r2SCAN-D4//ωB97X-D3(BJ) run on gas-phase ion-pair formation e⁻ + HfCp(NH2) → Hf(NH2)⁺ + Cp⁻ + e⁻ (remark: not checked against measurements) finished: Eth (thermochemical, 0 K) = 8.84 eV
r2SCAN + defect scattering theory run on tantalum disilicide (TaSi2) (space group #180), off-center F on the Si site (remark: not checked against measurements) finished: Δρ0,avg/c in the dilute limit = 51.5 μΩ cm per at.%, a-axis residual resistivity per atomic percent in the dilute limit = 61.5 μΩ cm per at.%, Δρ0,c per at.% in the dilute limit = 31.6 μΩ cm per at.%
HSE06 on r2SCAN geometries run on a-InGaZnO (In:Ga:Zn = 4:2:3), O atom (neighbours Ga at 1.90 Å (which has 4 O), Ga at 1.92 Å (4 O), In at 2.17 Å (3 O); 3.79 Å from the defect) at an O vacancy holding one H (charge 0; as H on metal; the missing O was bonded to 2 In and 1 Zn; nearest metals In at 1.8 Å, Zn at 2.0 Å, In at 2.2 Å, In at 3.5 Å and Ga at 3.5 Å) (remark: not checked against measurements; a learned potential made the glass; it may ionize in a larger cell; this form is never the stable one in HSE06) finished: one-third of the trace of the ¹⁷O hyperfine tensor = -32.2 MHz, ¹⁷O hyperfine coupling Axx (smallest-magnitude principal value) = -24.2 MHz, ¹⁷O hyperfine principal value (intermediate in magnitude) = -24.3 MHz, principal ¹⁷O HFCC (largest in magnitude) = -48.1 MHz
HSE06 on r2SCAN geometries run on fluorinated monoclinic ZrO2(001), with 7.5 bridging F per nm², recoil ejection of O from the surface, T = 0 K, cell area A = 1.07 nm², outward recoil ⊥ surface, O bound to 2 substrate Zr atoms, height −0.22 Å relative to the topmost atom (remark: not checked against measurements) finished: energy cost of removing a neutral oxygen atom with all atomic positions fixed = 9.09 eV
HSE06 on r2SCAN geometries run on a-InGaZnO4, O atom (bonded to 1 In, 1 Ga and 1 Zn; 3.03 Å from the defect) at an O vacancy holding one H (charge +1; as H on metal; the missing O was bonded to 3 In and 1 Zn; nearest metals In at 2.1 Å, In at 2.3 Å, In at 2.4 Å, Zn at 2.4 Å and Zn at 3.0 Å) (remark: such values missed their lab check; a learned potential made the glass) finished: ¹⁷O quadrupolar coupling constant C_Q = -4.20 MHz
PBEsol ΔSCF on r2SCAN+rVV10 geometries run on pristine AlN(10-10), surface Al atom (bonded to 3 N, and to O of the adsorbate; level with the adsorbate-free surface's top heavy atom; Al-N 1.80 to 1.90 Å, Al-adsorbate O 1.86 Å) beside reacted acetic acid (split into C2H3O2 (on Al) and H (on N)), areal coverage of 1.08 per square nanometer (remark: its lab check passed, but had no case like this; other products may be lower) finished: Al 2p3/2 binding energy shift relative to the substrate peak = 0.41 eV
CCSD(T)//ωB97X-D3(BJ) run on gaseous XeF, name: xenon monofluoride (remark: not checked against measurements) finished: vertical IE = 11.52 eV, first adiabatic ionization energy = 10.26 eV, vertical electron affinity (VEA) = 3.09 eV, adiabatic electron affinity (optimised anion fragmented but still loosely held together) = 3.49 eV, vertical electron detachment energy of the weakly bound anionic fragment complex = 3.57 eV
PBEsol run on hcp rhenium (space group #194) (remark: not checked against measurements; the lattice has imaginary phonons at 295 K in one or more functionals) finished: Fermi surface area (both spin channels included) = 52.6 Å⁻², Fermi velocity averaged over the Fermi surface = 7.09 ×10⁵ m/s, density of states at the Fermi level = 0.746 states/(eV atom)